Simulation summary

r2SCAN+D4 run on C11H24Cl6Ga2Te2 in P-1 finished: volume = 13 Å³/atom
DFT-r2SCAN run on CeNiAlGa3 in Cmcm finished: volume = 17 Å³/atom
DFT-r2SCAN run on Ag2In2SnSb in R3m finished: volume = 25 Å³/atom
DFT-PBEsol run on LaCuGe in P-6m2, under biaxial strain of +0.75% in the (0001) plane finished: volume = 21 Å³/atom
DFT-PBEsol run on Fe2Pd8Ga in C2/m finished: volume = 14 Å³/atom
DFT-r2SCAN run on YWF6 in Fm-3m, under biaxial strain of +0.5% in the (001) plane finished: volume = 19 Å³/atom
PET-OMat-S (machine-learned potential) run on NbW2Mo3Co7 in R3m, under biaxial strain of -2.4% in the (0001) plane finished: volume = 12 Å³/atom
rev-vdW-DF2+U run on Cu2MnSiS3Se in Cm finished: volume = 20 Å³/atom